Computed values

| Crystal | Case | Theory | Remark | F binding energy (positive if bound) relative to interstitial F 5.1 Å into Al0.25Ga0.75N, Fermi level at the Al0.25Ga0.75N VBM [eV] |
|---|---|---|---|---|
| Ga dangling bond (backed by three N) after F addition, near the Al2O3/Al0.25Ga0.75N(0001) interface | 0.8 Å deep in Al0.25Ga0.75N, interface 1, Ga-face (0001) Al0.25Ga0.75N/Al2O3 | HSE06 | one site in one model; the site was built around H, so may be tight; a lower structure may be missing; the passivant also bonds to other atoms; not checked against measurements | 3.72 |